Computed values

r2SCAN meta-GGA gives C₂Hf₂Nb (C2/c, monoclinic) a 5d-projected electron count per Hf site in the occupied bands of 2.9, a 4d-projected electron count per Nb site in the occupied bands of 4.0, a niobium 4d band centre (filled states only, Fermi level at zero) of -3.10 eV, a 2p-projected electron count per C site in the occupied bands of 3.3 and a carbon 2p band centre (filled states only, Fermi level at zero) of -3.74 eV.